Calculated properties

Crystal; System; Theory; Remark; Bond dissociation energy D_0 [eV]
the gas-phase dissociation MoOCl(OtBu) → MoO(OtBu) + Cl; -; B2GP-PLYP-D3(BJ)//ωB97X-D3(BJ); not checked against measurements; 4.38
C₂H₅F → CH₂F + CH₃ (gas phase); parent molecule: fluoroethane; ωB97M-V//ωB97X-D3(BJ); not checked against measurements; 3.94
Ir(SiH₃)(CO)₂ → Ir(SiH₃)(CO) + CO (gas phase); -; B2GP-PLYP-D3(BJ)//ωB97X-D3(BJ); not checked against measurements; 2.10
gas-phase dissociation TiCl4(NCMe) → TiCl3(NCMe) + Cl; NCMe: acetonitrile; r²SCAN-D4//ωB97X-D3(BJ); not checked against measurements; 3.46
gas-phase dissociation Ru(C2Me2)(CO)3 → Ru(CO)3 + MeC≡CMe; C2Me2: 2-butyne; ωB97M-V//ωB97X-D3(BJ); not checked against measurements; 1.84
unimolecular gas-phase decomposition of Ni(C₂H₄) to Ni + C₂H₄; -; ωB97M-V//ωB97X-D3(BJ); "not checked against measurements; unsure, as CCSD(T) disagrees"; 1.06
gas-phase dissociation iPrCpH → C8H11 (SMILES C[C](C)C1=CC=CC1) + H; parent molecule: 1-isopropylcyclopentadiene; r²SCAN-D4//ωB97X-D3(BJ); not checked against measurements; 2.90
gas-phase dissociation MoCpH(CO)3 → MoCp(CO)3 + H; -; B2GP-PLYP-D3(BJ)//ωB97X-D3(BJ); not checked against measurements; 2.81
gas-phase dissociation MoCl4(NMe2) → MoCl3(NMe2) + Cl; -; B2GP-PLYP-D3(BJ)//ωB97X-D3(BJ); "not checked against measurements; spin-contaminated"; 2.29
gas-phase dissociation B(allyl)Cl2 → B(allyl)Cl + Cl; -; r²SCAN-D4//ωB97X-D3(BJ); not checked against measurements; 4.32
the gas-phase dissociation Ir(O)H → IrO + H; -; CCSD(T)//ωB97X-D3(BJ); "not checked against measurements; some of this molecule's thresholds have a large triples correction; a ground state's spin is unsure"; 3.13
gas-phase WH₂F₂ fragmenting into WH₂F and atomic fluorine; -; PBE0-D3(BJ)//ωB97X-D3(BJ); "not checked against measurements; a ground state's spin is unsure"; 5.68